r2SCAN+rVV10 predicts that ordered MoS$_{0.5}$Se$_{1.5}$ (space group #164) (+1.5% equibiaxial strain in (0001), other strain components zero) has a harmonic mean of the directional hole effective masses of 0.899 m₀. GGA-PBE predicts that SnAl$_{2}$BaO$_{6}$ (space group #123) (at a pressure of 16 GPa) (remark: doubtful) has a DOS near E$_{F}$ (about ±0.2 eV) of 0.074 states/eV per atom.